Computed values

Task: estimate the r2SCAN result for AlReZr$_2$ (F$\bar{4}$3m).
Answer: ρ 9.18 g cm⁻³ and cohesive energy per atom 5.82 eV atom⁻¹